Simulation summary

half-Heusler MgCuBi, (110) facet, 9.0 Å thick film by PBEsol → E_vac − E_F 3.89 eV
NaCl-type cadmium sulfide, (001) facet, 10.8 Å thick film by LAK → E_vac − E_VBM 5.50 eV [experiment: CdS (P63mc): ionisation energy 7.21 eV]
InGa2Se3, 2D form by PBEsol → formation enthalpy -0.50 eV/atom
Al [Fm-3m] by LDA → density of electronic states g(E) within roughly 0.2 eV on either side of the Fermi level 0.388 states/eV per atom, Fermi velocity averaged over the Fermi surface 15.05 10⁵ m/s
wurtzite indium arsenide, (11-20) facet, 8.7 Å thick film by PBE → conduction band minimum below the vacuum level 4.08 eV [experiment: InAs (cubic, F-43m): electron affinity 4.9 eV]
Sb2Se3 (antimony selenide) [Pnma], 2D form, 1-layer by PET-OMat-S+D3(BJ) (machine-learned potential) → cleavage energy 0.53 J m⁻²
WMoGeSi3 [P4mm] by PBEsol → formation enthalpy -0.41 eV/atom
WC-type NbN [P-6m2], (11-20) surface, 4.4 Å film by PBE → E_vac − E_F 3.81 eV [experiment: NbN (phase not stated): work function 3.92 eV]
GaIn2P2As [P3m1], neutral vacant P site (next to 1 Ga and 3 In), 24-atom cell, μ_i = μ_i(pure element) by LDA (remark: doubtful) → formation enthalpy 2.53 eV
KAgIn2Se4 [I-4] by PBE → volume 32.2 A^3/atom
In2BiF [P4/nmm], substitutional Se impurity at the Bi site, 25% Se doping by PBE+D3(BJ) → lattice parameter a 4.088 angstrom, lattice parameter c 12.00 angstrom, ⟨d_NN⟩ (dopant site, 5-fold coordination) 2.908 angstrom, change in cell volume per atom -1.149 %
BaFe2Al9 [P6/mmm], neutral Fe vacancy, 24-atom cell by r2SCAN → average outward relaxation of the first-neighbor shell around the defect 0.008 angstrom, largest atomic shift in the host crystal 0.086 angstrom